DFT results

With DFT-LDA, we obtain for W2MoSeS3Te2 [Cm] (remark: doubtful: it includes the strain energy of another functional's geometry) an alloy formation enthalpy from the Cm parent compounds W2MoS4Te2 and W2MoSe4Te2 of -8.622 meV/atom.